Calculated properties

With scalar-relativistic ωB97M-V, we obtain for the isolated neutral Cd–Hg diatomic system (lowest state found, classical two-body scattering using the repulsive portion of V(R), COM collision energy) (remark: not checked against measurements) a momentum transfer cross-section σ_mt at a collision energy of 100 eV of 5.88 Å², a momentum transfer cross-section σ_mt at a collision energy of 300 eV of 3.82 Å², a momentum transfer cross-section σ_mt at a collision energy of 1000 eV of 2.18 Å² and a momentum transfer cross-section σ_mt at a collision energy of 3000 eV of 1.23 Å². Calculations on the isolated neutral Ar–Cr diatomic system (lowest state found, classical two-body scattering using the repulsive portion of V(R), COM collision energy) with scalar-relativistic PBE0 (remark: not checked against measurements) yield a momentum transfer cross-section σ_mt at a collision energy of 100 eV of 3.30 Å², a momentum transfer cross-section σ_mt at a collision energy of 300 eV of 1.89 Å², a momentum transfer cross-section σ_mt at a collision energy of 1000 eV of 0.942 Å² and a momentum transfer cross-section σ_mt at a collision energy of 3000 eV of 0.435 Å². Calculations on the isolated neutral Ag–Hg diatomic system (lowest state found, classical two-body scattering using the repulsive portion of V(R), COM collision energy) with scalar-relativistic PBE0 (remark: not checked against measurements) yield a momentum transfer cross-section σ_mt at a collision energy of 100 eV of 5.77 Å², a momentum transfer cross-section σ_mt at a collision energy of 300 eV of 3.75 Å², a momentum transfer cross-section σ_mt at a collision energy of 1000 eV of 2.15 Å² and a momentum transfer cross-section σ_mt at a collision energy of 3000 eV of 1.21 Å². With scalar-relativistic PBE0, we obtain for the isolated neutral N–Ag diatomic system (lowest state found, classical two-body scattering using the repulsive portion of V(R), COM collision energy) (remark: not checked against measurements) a momentum transfer cross-section σ_mt at a collision energy of 100 eV of 2.60 Å², a momentum transfer cross-section σ_mt at a collision energy of 300 eV of 1.54 Å², a momentum transfer cross-section σ_mt at a collision energy of 1000 eV of 0.784 Å² and a momentum transfer cross-section σ_mt at a collision energy of 3000 eV of 0.351 Å². Calculations on the isolated neutral Sr–Cs diatomic system (lowest state found, classical two-body scattering using the repulsive portion of V(R), COM collision energy) with scalar-relativistic r²SCAN (remark: not checked against measurements) yield a momentum transfer cross-section σ_mt at a collision energy of 100 eV of 6.18 Å², a momentum transfer cross-section σ_mt at a collision energy of 300 eV of 3.66 Å², a momentum transfer cross-section σ_mt at a collision energy of 1000 eV of 1.91 Å² and a momentum transfer cross-section σ_mt at a collision energy of 3000 eV of 1.01 Å². With scalar-relativistic LDA, we obtain for the isolated neutral F–Se diatomic system (lowest state found, classical two-body scattering using the repulsive portion of V(R), COM collision energy) (remark: not checked against measurements) a momentum transfer cross-section σ_mt at a collision energy of 100 eV of 2.55 Å², a momentum transfer cross-section σ_mt at a collision energy of 300 eV of 1.57 Å², a momentum transfer cross-section σ_mt at a collision energy of 1000 eV of 0.749 Å² and a momentum transfer cross-section σ_mt at a collision energy of 3000 eV of 0.338 Å². Calculations on the isolated neutral Sc–Ru diatomic system (lowest state found, classical two-body scattering using the repulsive portion of V(R), COM collision energy) with scalar-relativistic MP2 (remark: not checked against measurements; less sure, as one determinant describes the pair poorly; far from CCSD(T), as second order isn't enough) yield a momentum transfer cross-section σ_mt at a collision energy of 100 eV of 3.60 Å², a momentum transfer cross-section σ_mt at a collision energy of 300 eV of 2.36 Å², a momentum transfer cross-section σ_mt at a collision energy of 1000 eV of 1.33 Å² and a momentum transfer cross-section σ_mt at a collision energy of 3000 eV of 0.671 Å². With scalar-relativistic LDA, we obtain for the isolated neutral Ar–Br diatomic system (lowest state found, classical two-body scattering using the repulsive portion of V(R), COM collision energy) (remark: not checked against measurements) a momentum transfer cross-section σ_mt at a collision energy of 100 eV of 4.03 Å², a momentum transfer cross-section σ_mt at a collision energy of 300 eV of 2.37 Å², a momentum transfer cross-section σ_mt at a collision energy of 1000 eV of 1.14 Å² and a momentum transfer cross-section σ_mt at a collision energy of 3000 eV of 0.548 Å². Calculations on the isolated neutral N–Ir diatomic system (lowest state found, classical two-body scattering using the repulsive portion of V(R), COM collision energy) with scalar-relativistic LDA (remark: not checked against measurements) yield a momentum transfer cross-section σ_mt at a collision energy of 100 eV of 2.58 Å², a momentum transfer cross-section σ_mt at a collision energy of 300 eV of 1.66 Å², a momentum transfer cross-section σ_mt at a collision energy of 1000 eV of 0.879 Å² and a momentum transfer cross-section σ_mt at a collision energy of 3000 eV of 0.422 Å². Calculations on the isolated neutral Ne–Rh diatomic system (lowest state found, classical two-body scattering using the repulsive portion of V(R), COM collision energy) with scalar-relativistic PBE0 (remark: not checked against measurements) yield a momentum transfer cross-section σ_mt at a collision energy of 100 eV of 3.15 Å², a momentum transfer cross-section σ_mt at a collision energy of 300 eV of 1.83 Å², a momentum transfer cross-section σ_mt at a collision energy of 1000 eV of 0.925 Å² and a momentum transfer cross-section σ_mt at a collision energy of 3000 eV of 0.435 Å². Calculations on the isolated neutral Cr–Cu diatomic system (lowest state found, classical two-body scattering using the repulsive portion of V(R), COM collision energy) with scalar-relativistic r²SCAN (remark: not checked against measurements) yield a momentum transfer cross-section σ_mt at a collision energy of 100 eV of 3.24 Å², a momentum transfer cross-section σ_mt at a collision energy of 300 eV of 1.97 Å², a momentum transfer cross-section σ_mt at a collision energy of 1000 eV of 1.05 Å² and a momentum transfer cross-section σ_mt at a collision energy of 3000 eV of 0.552 Å². With scalar-relativistic MP2, we obtain for the isolated neutral Br–Au diatomic system (lowest state found, classical two-body scattering using the repulsive portion of V(R), COM collision energy) (remark: not checked against measurements) a momentum transfer cross-section σ_mt at a collision energy of 100 eV of 4.90 Å² and a momentum transfer cross-section σ_mt at a collision energy of 300 eV of 3.25 Å². With scalar-relativistic r²SCAN, we obtain for the isolated neutral Ar–Pd diatomic system (lowest state found, classical two-body scattering using the repulsive portion of V(R), COM collision energy) (remark: not checked against measurements) a momentum transfer cross-section σ_mt at a collision energy of 100 eV of 3.86 Å², a momentum transfer cross-section σ_mt at a collision energy of 300 eV of 2.40 Å², a momentum transfer cross-section σ_mt at a collision energy of 1000 eV of 1.30 Å² and a momentum transfer cross-section σ_mt at a collision energy of 3000 eV of 0.638 Å². With scalar-relativistic ωB97M-V, we obtain for the isolated neutral Li–As diatomic system (lowest state found, classical two-body scattering using the repulsive portion of V(R), COM collision energy) (remark: not checked against measurements) a momentum transfer cross-section σ_mt at a collision energy of 100 eV of 1.69 Å², a momentum transfer cross-section σ_mt at a collision energy of 300 eV of 0.873 Å², a momentum transfer cross-section σ_mt at a collision energy of 1000 eV of 0.345 Å² and a momentum transfer cross-section σ_mt at a collision energy of 3000 eV of 0.130 Å². With scalar-relativistic PBE0, we obtain for the isolated neutral He–Nb diatomic system (lowest state found, classical two-body scattering using the repulsive portion of V(R), COM collision energy) (remark: not checked against measurements) a momentum transfer cross-section σ_mt at a collision energy of 100 eV of 1.63 Å², a momentum transfer cross-section σ_mt at a collision energy of 300 eV of 0.815 Å², a momentum transfer cross-section σ_mt at a collision energy of 1000 eV of 0.320 Å² and a momentum transfer cross-section σ_mt at a collision energy of 3000 eV of 0.110 Å². With scalar-relativistic CCSD(T), we obtain for the isolated neutral N–Mn diatomic system (lowest state found, classical two-body scattering using the repulsive portion of V(R), COM collision energy) (remark: not checked against measurements) a momentum transfer cross-section σ_mt at a collision energy of 100 eV of 1.86 Å², a momentum transfer cross-section σ_mt at a collision energy of 300 eV of 1.12 Å², a momentum transfer cross-section σ_mt at a collision energy of 1000 eV of 0.539 Å² and a momentum transfer cross-section σ_mt at a collision energy of 3000 eV of 0.222 Å². Calculations on the isolated neutral Tc–Sb diatomic system (lowest state found, classical two-body scattering using the repulsive portion of V(R), COM collision energy) with scalar-relativistic PBE0 (remark: not checked against measurements) yield a momentum transfer cross-section σ_mt at a collision energy of 100 eV of 5.40 Å², a momentum transfer cross-section σ_mt at a collision energy of 300 eV of 3.43 Å², a momentum transfer cross-section σ_mt at a collision energy of 1000 eV of 1.90 Å² and a momentum transfer cross-section σ_mt at a collision energy of 3000 eV of 1.04 Å². Calculations on the isolated neutral Xe–W diatomic system (lowest state found, classical two-body scattering using the repulsive portion of V(R), COM collision energy) with scalar-relativistic LDA (remark: not checked against measurements) yield a momentum transfer cross-section σ_mt at a collision energy of 100 eV of 5.89 Å², a momentum transfer cross-section σ_mt at a collision energy of 300 eV of 3.78 Å², a momentum transfer cross-section σ_mt at a collision energy of 1000 eV of 2.15 Å² and a momentum transfer cross-section σ_mt at a collision energy of 3000 eV of 1.21 Å². Calculations on the isolated neutral Mn–Nb diatomic system (lowest state found, classical two-body scattering using the repulsive portion of V(R), COM collision energy) with scalar-relativistic LDA (remark: not checked against measurements) yield a momentum transfer cross-section σ_mt at a collision energy of 100 eV of 3.43 Å², a momentum transfer cross-section σ_mt at a collision energy of 300 eV of 2.29 Å², a momentum transfer cross-section σ_mt at a collision energy of 1000 eV of 1.34 Å² and a momentum transfer cross-section σ_mt at a collision energy of 3000 eV of 0.693 Å². With scalar-relativistic ωB97M-V, we obtain for the isolated neutral H–Xe diatomic system (lowest state found, classical two-body scattering using the repulsive portion of V(R), COM collision energy) (remark: not checked against measurements) a momentum transfer cross-section σ_mt at a collision energy of 100 eV of 1.34 Å², a momentum transfer cross-section σ_mt at a collision energy of 300 eV of 0.597 Å², a momentum transfer cross-section σ_mt at a collision energy of 1000 eV of 0.216 Å² and a momentum transfer cross-section σ_mt at a collision energy of 3000 eV of 0.0699 Å². With scalar-relativistic LDA, we obtain for the isolated neutral Ga–I diatomic system (lowest state found, classical two-body scattering using the repulsive portion of V(R), COM collision energy) (remark: not checked against measurements) a momentum transfer cross-section σ_mt at a collision energy of 100 eV of 4.62 Å², a momentum transfer cross-section σ_mt at a collision energy of 300 eV of 2.93 Å², a momentum transfer cross-section σ_mt at a collision energy of 1000 eV of 1.65 Å² and a momentum transfer cross-section σ_mt at a collision energy of 3000 eV of 0.863 Å². With scalar-relativistic LDA, we obtain for an isolated pair of neutral Xe and Tl atoms (lowest electronic state found, classical scattering by the repulsive part of the potential, by centre-of-mass energy) (remark: not checked against measurements) a momentum transfer cross-section σ_mt at a collision energy of 100 eV of 6.23 Å², a momentum transfer cross-section σ_mt at a collision energy of 300 eV of 4.03 Å², a momentum transfer cross-section σ_mt at a collision energy of 1000 eV of 2.35 Å² and a momentum transfer cross-section σ_mt at a collision energy of 3000 eV of 1.31 Å². With scalar-relativistic r²SCAN, we obtain for the isolated neutral Ta–Re diatomic system (lowest state found, classical two-body scattering using the repulsive portion of V(R), COM collision energy) (remark: not checked against measurements) a momentum transfer cross-section σ_mt at a collision energy of 100 eV of 4.92 Å², a momentum transfer cross-section σ_mt at a collision energy of 300 eV of 3.43 Å², a momentum transfer cross-section σ_mt at a collision energy of 1000 eV of 2.11 Å² and a momentum transfer cross-section σ_mt at a collision energy of 3000 eV of 1.26 Å². Calculations on the isolated neutral Cl–Ga diatomic system (lowest state found, classical two-body scattering using the repulsive portion of V(R), COM collision energy) with scalar-relativistic PBE0 (remark: not checked against measurements) yield a momentum transfer cross-section σ_mt at a collision energy of 100 eV of 3.35 Å², a momentum transfer cross-section σ_mt at a collision energy of 300 eV of 1.94 Å², a momentum transfer cross-section σ_mt at a collision energy of 1000 eV of 1.01 Å² and a momentum transfer cross-section σ_mt at a collision energy of 3000 eV of 0.482 Å². Calculations on the isolated neutral Fe–Au diatomic system (lowest state found, classical two-body scattering using the repulsive portion of V(R), COM collision energy) with scalar-relativistic CCSD(T) (remark: not checked against measurements) yield a momentum transfer cross-section σ_mt at a collision energy of 100 eV of 4.42 Å². Calculations on the isolated neutral Mg–Cr diatomic system (lowest state found, classical two-body scattering using the repulsive portion of V(R), COM collision energy) with scalar-relativistic ωB97M-V (remark: not checked against measurements) yield a momentum transfer cross-section σ_mt at a collision energy of 100 eV of 3.02 Å², a momentum transfer cross-section σ_mt at a collision energy of 300 eV of 1.64 Å², a momentum transfer cross-section σ_mt at a collision energy of 1000 eV of 0.736 Å² and a momentum transfer cross-section σ_mt at a collision energy of 3000 eV of 0.334 Å². Calculations on the isolated neutral Co–Mo diatomic system (lowest state found, classical two-body scattering using the repulsive portion of V(R), COM collision energy) with scalar-relativistic MP2 (remark: not checked against measurements; less sure, as one determinant describes the pair poorly; far from CCSD(T), as second order isn't enough) yield a momentum transfer cross-section σ_mt at a collision energy of 100 eV of 3.56 Å², a momentum transfer cross-section σ_mt at a collision energy of 300 eV of 2.35 Å², a momentum transfer cross-section σ_mt at a collision energy of 1000 eV of 1.36 Å² and a momentum transfer cross-section σ_mt at a collision energy of 3000 eV of 0.727 Å². With scalar-relativistic Hartree-Fock, we obtain for the isolated neutral Ne–In diatomic system (lowest state found, classical two-body scattering using the repulsive portion of V(R), COM collision energy) (remark: not checked against measurements) a momentum transfer cross-section σ_mt at a collision energy of 100 eV of 3.48 Å², a momentum transfer cross-section σ_mt at a collision energy of 300 eV of 2.04 Å², a momentum transfer cross-section σ_mt at a collision energy of 1000 eV of 0.996 Å² and a momentum transfer cross-section σ_mt at a collision energy of 3000 eV of 0.467 Å². With scalar-relativistic r²SCAN, we obtain for the isolated neutral N–Pd diatomic system (lowest state found, classical two-body scattering using the repulsive portion of V(R), COM collision energy) (remark: not checked against measurements) a momentum transfer cross-section σ_mt at a collision energy of 100 eV of 2.46 Å², a momentum transfer cross-section σ_mt at a collision energy of 300 eV of 1.51 Å², a momentum transfer cross-section σ_mt at a collision energy of 1000 eV of 0.771 Å² and a momentum transfer cross-section σ_mt at a collision energy of 3000 eV of 0.345 Å². Calculations on the isolated neutral Br–In diatomic system (lowest state found, classical two-body scattering using the repulsive portion of V(R), COM collision energy) with scalar-relativistic ωB97M-V (remark: not checked against measurements) yield a momentum transfer cross-section σ_mt at a collision energy of 100 eV of 4.84 Å², a momentum transfer cross-section σ_mt at a collision energy of 300 eV of 3.07 Å², a momentum transfer cross-section σ_mt at a collision energy of 1000 eV of 1.73 Å² and a momentum transfer cross-section σ_mt at a collision energy of 3000 eV of 0.901 Å². Calculations on the isolated neutral He–Al diatomic system (lowest state found, classical two-body scattering using the repulsive portion of V(R), COM collision energy) with scalar-relativistic MP2 (remark: not checked against measurements) yield a momentum transfer cross-section σ_mt at a collision energy of 100 eV of 1.11 Å², a momentum transfer cross-section σ_mt at a collision energy of 300 eV of 0.451 Å², a momentum transfer cross-section σ_mt at a collision energy of 1000 eV of 0.133 Å² and a momentum transfer cross-section σ_mt at a collision energy of 3000 eV of 0.0380 Å². With scalar-relativistic r²SCAN, we obtain for the isolated neutral Ni–Cs diatomic system (lowest state found, classical two-body scattering using the repulsive portion of V(R), COM collision energy) (remark: not checked against measurements) a momentum transfer cross-section σ_mt at a collision energy of 100 eV of 4.25 Å², a momentum transfer cross-section σ_mt at a collision energy of 300 eV of 2.76 Å², a momentum transfer cross-section σ_mt at a collision energy of 1000 eV of 1.56 Å² and a momentum transfer cross-section σ_mt at a collision energy of 3000 eV of 0.828 Å².